{"formula": "tetragonal Rb2TeO2F4", "sg": "I4/m", "case": "[001] axis strained by -2.4%, remaining dimensions unchanged", "xc": "HSE", "calculated band-gap energy [eV]": 5.3}